Calculated properties

Crystal; System; Functional; Remark; Ni 2p3/2 core-level shift with respect to the substrate line [eV]
pristine NiSi(010) in the Pnma setting with b as the smallest lattice parameter; "surface Ni atom (bonded to 4 Si, and to N of the adsorbate; 0.4 Å above the adsorbate-free surface's top heavy atom) beside intact adsorbed HfCp(NMe2)3, θ = 0.44 nm⁻²"; PBEsol ΔSCF on r2SCAN+rVV10 geometries; "its lab check passed, but had no case like this; the thin slab distorts; the surface is metastable, as it has a lower form"; -0.65